With PET-OMat-S (machine-learned potential), we obtain for a neutral Si vacancy in A15 W3Si (Pm-3n) (32-atom cell, Si-rich) an energy of formation of 3.56 eV.
Calculations on a neutral cobalt-site vacancy in rhombohedral RuCo₂CuAl₄ (R3̄m) (vs. pure elements, 32 atoms/cell) with optB86b-vdW (remark: doubtful: it includes the strain energy of another functional's geometry) yield an energy of formation of 0.93 eV.
Calculations on a neutral Sr-on-Ba antisite in Ba2SrB2O6 (C2/m) (33-atom cell, from the pure elements) with AM05 (remark: doubtful: it includes the strain energy of another functional's geometry) yield an energy of formation of 0.18 eV.
With HSE06 hybrid DFT, we obtain for a neutral silicon-site vacancy (site 1 of 2) in hexagonal magnesium silicide (P6̄2m) (54-atom cell, Mg-rich growth conditions) (remark: doubtful: it includes the strain energy of another functional's geometry) an energy of formation of 1.16 eV.
With DFT (PBEsol), we obtain for a neutral C vacancy in Hf4Cr2CN5 (P-3m1) (48-atom cell, from the pure elements) an energy of formation of 1.92 eV.
With r²SCAN+rVV10, we obtain for a neutral lead-on-mercury antisite defect in monoclinic Pb₂HgS₂I₂ (C2/m) (vs. pure elements, 35 atoms/cell) an energy of formation of -0.08 eV.
Calculations on a neutral interstitial hydrogen atom in rhombohedral Cd₂Zn₅S₇ (R3m) (vs. pure elements, 42 atoms/cell) with HSE06 hybrid DFT (remark: doubtful: it includes the strain energy of another functional's geometry) yield an energy of formation of 2.56 eV.
With HSE06 hybrid DFT, we obtain for a neutral lead-site vacancy (next to 2 S, 3 Se and 1 Te) in monoclinic ordered PbS₀.₂Se₀.₆Te₀.₂ (Cm) (vs. pure elements, 30 atoms/cell) (remark: doubtful: it includes the strain energy of another functional's geometry) an energy of formation of 2.56 eV.
With LAK, we obtain for a neutral Ti vacancy (next to 6 Al, 2 Cu and 4 Ti) in Ti6CuAl5 (Cmmm) (36-atom cell, from the pure elements) (remark: doubtful: it includes the strain energy of another functional's geometry) an energy of formation of 1.99 eV.
Calculations on a neutral Te-on-S antisite (site 3 of 3) in In2Ga2S3Te (P3m1) (32-atom cell, from the pure elements) with HSE06+D3(BJ) (remark: doubtful: it includes the strain energy of another functional's geometry) yield an energy of formation of 0.44 eV.
With r2SCAN meta-GGA, we obtain for a neutral Ir vacancy in IrPt6Pd (P4/mmm) (32-atom cell, from the pure elements) an energy of formation of 0.13 eV.
Calculations on a neutral bismuth-site vacancy in monoclinic Ra₂ZnBi₂ (C2/c) (vs. pure elements, 30 atoms/cell) with PET-MAD-S 1.6 (machine-learned potential) yield an energy of formation of 2.20 eV.